[DFT (PBE)] TiW₄C₅ (P6₃/mmc, No. 194), spin polarisation off: heat of formation = -0.20 eV/atom